DFT results

| Compound | Symmetry | Case | Functional | Result | measured |
|---|---|---|---|---|---|
| Be2V3F13 | R-3m | - | r2SCAN+U | calculated density 1.93 g cm⁻³; E_compound − E_competing phases 29 meV atom⁻¹ | - |
| RuSc2Te2 | I-42d | - | DFT (r2SCAN) | calculated density 6.35 g cm⁻³; E_compound − E_competing phases 140 meV atom⁻¹; crystal binding energy relative to isolated atoms 4.77 eV/atom; electronic density of states at the Fermi level N(EF) 0.09 per eV per atom | - |
| VFrOF3 | P4bm | - | r2SCAN+rVV10 | calculated density 5.84 g cm⁻³; E_compound − E_competing phases 41 meV atom⁻¹ | - |
| CoMnGe | Pnma | - | DFT (r2SCAN) | calculated density 7.96 g cm⁻³; E_compound − E_competing phases 21 meV atom⁻¹; crystal binding energy relative to isolated atoms 4.17 eV/atom; electronic density of states at the Fermi level N(EF) 0.16 per eV per atom | - |
| tetragonal CsN3 | I4/mcm | - | r2SCAN+rVV10 | calculated density 3.46 g cm⁻³; E_compound − E_competing phases -20 meV atom⁻¹; crystal binding energy relative to isolated atoms 4.04 eV/atom | density = 3.5 g/cm³ (approximate) |
| Hg3S2 | C2/m | - | r2SCAN+rVV10 | calculated density 8.82 g cm⁻³; E_compound − E_competing phases 58 meV atom⁻¹; crystal binding energy relative to isolated atoms 1.81 eV/atom | - |
| Tc2Os2Sr3O12 | C2 | - | DFT (r2SCAN) | calculated density 7.18 g cm⁻³; E_compound − E_competing phases 30 meV atom⁻¹; crystal binding energy relative to isolated atoms 5.64 eV/atom | - |
| Ni2ReNbB2 | Pmn21 | - | DFT (PBE) | calculated density 10.96 g cm⁻³; E_compound − E_competing phases 30 meV atom⁻¹; crystal binding energy relative to isolated atoms 6.58 eV/atom; electronic density of states at the Fermi level N(EF) 0.63 per eV per atom | - |
| Be2MgSb2 | P-3m1 | - | DFT (r2SCAN) | calculated density 4.68 g cm⁻³; electronic density of states at the Fermi level N(EF) 0.044 per eV per atom | - |
| Ru4Cu3O12 | Im-3 | spin-paired calculation | DFT (r2SCAN) | calculated density 6.70 g cm⁻³; crystal binding energy relative to isolated atoms 4.73 eV/atom; electronic density of states at the Fermi level N(EF) 0.673 per eV per atom | - |
| lanthanum oxyfluoride | P42/mmc | - | DFT (r2SCAN) | calculated density 6.08 g cm⁻³; E_compound − E_competing phases 61 meV atom⁻¹; crystal binding energy relative to isolated atoms 6.65 eV/atom | LaOF (phase not stated): density = 6.02 g/cm³ |
| AgCoCrF7 | Cc | - | r2SCAN+rVV10 | calculated density 4.82 g cm⁻³; E_compound − E_competing phases 20 meV atom⁻¹; crystal binding energy relative to isolated atoms 4.18 eV/atom | - |
| VW4C5 | R-3m | - | DFT (r2SCAN) | calculated density 13.97 g cm⁻³; E_compound − E_competing phases 80 meV atom⁻¹; crystal binding energy relative to isolated atoms 7.64 eV/atom; electronic density of states at the Fermi level N(EF) 0.29 per eV per atom | - |
| Cu11Cs14O13 | C2 | - | DFT (r2SCAN) | calculated density 4.47 g cm⁻³; E_compound − E_competing phases 33 meV atom⁻¹; crystal binding energy relative to isolated atoms 3.41 eV/atom | - |
| Li2(ClO2)(ClO4) | Pmn21 | - | DFT (r2SCAN) | calculated density 2.36 g cm⁻³; E_compound − E_competing phases 158 meV atom⁻¹; crystal binding energy relative to isolated atoms 2.97 eV/atom | Li2(ClO2)(ClO4) (phase not stated): density = 2.631 g/cm³ (293 K) |
| VAlCoO4 | Imma | - | DFT (r2SCAN) | calculated density 4.76 g cm⁻³; crystal binding energy relative to isolated atoms 5.95 eV/atom | - |